Computed values

At the MACE-MPA-0 (machine-learned potential) level, Be<sub>2</sub>CdZn<sub>2</sub>S<sub>5</sub> [R3m] (+3% biaxial strain parallel to (11-20)) shows an energy relative to the unstrained cell of 14.66 meV/atom and a mean in-plane stress, positive in tension of 3.986 GPa.
At the r2SCAN+D4 level, zinc-blende AlAs [F-43m] (-2% biaxial strain in the (111) plane) shows an energy relative to the unstrained cell of 10.29 meV/atom and a mean in-plane stress, positive in tension of -3.736 GPa.
According to rVV10, beta-As2Te3 [R-3m] (-3% uniaxial strain along [0001]) has an energy relative to the unstrained cell of 2.902 meV/atom and a uniaxial stress, positive in tension of -1.075 GPa.
At the SG4 level, brownmillerite Sr2In2O5 [Ima2] (+0.8% uniaxial strain along [100]) shows an energy relative to the unstrained cell of 0.233 meV/atom and a uniaxial stress, positive in tension of 0.807 GPa.